First-principles data

Q: What does AM05 give for A15 triniobium aluminide [#223]?
A: The m$_{spin}$(Nb) is 0.00 μB.